Q: What does r²SCAN give for Mn2Pt in Immm?
A: The volume is 14.7 A^3/atom.

Q: What does r2SCAN+rVV10 give for trigonal PtSeO5 in P3, No. 143 (remark: the magnetic order is undecided)?
A: The largest atomic magnetic moment is 0.57 μ_B, the saturation magnetic polarisation Js is 0.04 T and the lowest energy among non-FM spin configurations, referenced to FM is -18 meV per magnetic atom.